At the optB88-vdW level, TaSnS4 [P-6m2, no. 187] shows a ΔEf of -0.7 eV per atom.

At the PBEsol level, ReTiMo2Te8 [Pmm2, no. 25] (shear strain of +3.38% between the [100] and [010] directions) shows a density of states within about 0.4 eV of the Fermi energy of 0.584 states/eV per atom.

At the PBE level, ZrMnAuIn [P4mm, no. 99] ((110) biaxial strain, ε = +2%) (remark: doubtful) shows a strain energy of 7.270 meV atom⁻¹.

According to SevenNet-l3i5 (machine-learned potential), Ni2AlSe2 [I4/mmm, no. 139] has a min. optical phonon freq. at Γ (imag. as negative) of -49.17 cm⁻¹.

At the revPBE level, rhombohedral LaGaO3 [R-3c] (started as R3c) (remark: doubtful: it includes the strain energy of another functional's geometry) shows a ΔEf of -2.5 eV per atom.

According to LDA, α-SnCN2H5I3 [Amm2] (remark: doubtful: the gap is so narrow that the bands may be inverted) has an average electron effective mass of 0.11 mₑ.

At the HSE06@PBE level, ordered Ga0.5Al0.5N [P3m1, no. 156] (+3.6% strain along the [1-100] axis, no transverse cell relaxation) shows a calculated energy band gap of 3.5 eV.

According to PBEsol, orthorhombic BaPbO3 (uniaxial strain ε = +0.5% along [100]) has a calculated direct band gap of 0.301 eV.

According to PBEsol, BaCaZr2O6 [P4/mmm, no. 123] (with the lattice vectors of BaSrZr2O6) has a calculated energy band gap of 3.2 eV.

According to r2SCAN, L12 PaIr3 (+2.4% (001) biaxial strain, out-of-plane dimension fixed) has an average nearest-neighbor distance of 2.908 Å, a shortest Pa–neighbor distance in the first coordination shell of 2.908 Å and a longest Pa–X distance (X = first-shell neighbor) of 2.942 Å.

At the LDA level, BaMg2Bi2 [P-3m1, no. 164] shows a ΔEf of -0.7 eV per atom.

At the PBEsol level, Sc2AlN3 [Immm, no. 71] ((001) biaxial strain, ε = -3%) shows an atomic volume of 10 Å³ per atom.

According to r2SCAN, ordered AlAs0.5P0.5 [P3m1, no. 156] (P3m1 ordered phase, 17% dissimilar pairs) (remark: doubtful: it includes the strain energy of another functional's geometry) has a ΔEf of -0.7 eV per atom.

At the LDA level, Al2Mo [Fm-3m] (remark: without LO-TO splitting) shows a top zone-centre optical mode of 290 cm⁻¹.

At the PET-OMAD-S (machine-learned potential) level, Ti2CN [R-3m, no. 166] ((0001) biaxial strain, ε = +3%) shows an atomic volume of 10 Å³ per atom.

In experiments on unstrained SrTiO3 (cubic perovskite, Pm-3m), the band gap is 3.3 eV (indirect, approximate). At the GW (G0W0 from PBE) level, cubic SrTiO3 [Pm-3m] (-1.5% biaxial strain in the (001) plane) shows a calculated energy band gap of 3.2 eV.

At the PET-OMat-S (machine-learned potential) level, SrAl2Si2 [P-3m1] shows an atomic volume of 23 Å³ per atom.

At the PBEsol level, an ultrathin sheet of InSe (uniaxial strain εyy = -1.2%, y in-plane and ⊥ shortest lattice vector) shows an ionisation energy of 6.0 eV.

At the PBEsol level, Mg2InAl3O8 [R-3m, no. 166] ((10-10) biaxial strain, ε = -3%) shows a strain energy of 21.23 meV atom⁻¹ and a direction-averaged in-plane stress σip (positive for tension) of -10.93 GPa.

At the PBE level, Ti3VSi2Ge2 [Pmmm, no. 47] ((001) biaxial strain, ε = -1.6%) (remark: doubtful: the average over energy may be far from the value at the Fermi level itself, and can even change the other way) shows a density of states within about 0.2 eV of the Fermi energy of 0.674 states/eV per atom.

At the WC level, Mn3Ru3AsP2 [P-6, no. 174] shows a density of states within about 0.2 eV of the Fermi energy of 0.548 states/eV per atom, a spin polarisation near the Fermi level of -11.07 % and a largest local magnetic moment (spin contribution) of 3.398 μB.

According to LDA, Mo3WSi8 [Immm] has a density of states within about 0.4 eV of the Fermi energy of 0.129 states/eV per atom.

According to r2SCAN, SnSi2Ge3 [I-4m2, no. 119] (remark: without LO-TO splitting) has a top zone-centre optical mode of 391 cm⁻¹.

According to PBE, ordered Ga0.5Al0.5P [P-4m2, no. 115] ((001) biaxial strain, ε = +1%) has a unit cell dimension a of 3.935 Å, a lattice parameter c of 10.89 Å, a ρ of 3.124 g/cc, an average nearest-neighbor distance of 2.391 Å, a shortest Ga–neighbor distance in the first coordination shell of 2.393 Å and a longest Ga–X distance (X = first-shell neighbor) of 2.397 Å.